We ran r2SCAN ΔSCF on r2SCAN+rVV10 geometries on a C atom (in a molecule with no bond to the surface; bonded to 3 H and Si; one of 3 alike) of intact adsorbed SiMe3(NEt2) on a-SiO₂ with OH coverage of 4.1 nm⁻² (surface concentration Γ = 0.69 nm⁻²) (remark: not checked against measurements; one small patch, and a learned potential made the glass; the surface is metastable, as it has a lower form; at best metastable, as a reacted form is lower) and found that its core-level C 1s binding-energy shift (relative to C bonded to 3 H and Si in gaseous SiMe3(NEt2)) is -0.01 eV and its initial-state part of the C 1s shift (relative to C bonded to 3 H and Si in gaseous SiMe3(NEt2)) is 0.66 eV. We ran HSE06 ΔSCF on r2SCAN+rVV10 geometries on a C atom (bonded to 3 H and Si; one of 3 alike) of intact adsorbed SiMe3Cl on hydroxylated monoclinic HfO₂(1̄11) slab carrying 2.3 terminal OH groups, 2.3 bridging OH groups and 2.3 H₂O molecules per square nanometer of surface (surface concentration Γ = 0.76 nm⁻²) (remark: not checked against measurements) and found that its C 1s binding energy minus that of C bonded to 3 H and one Si in Si(CH3)3Cl gas is -0.39 eV.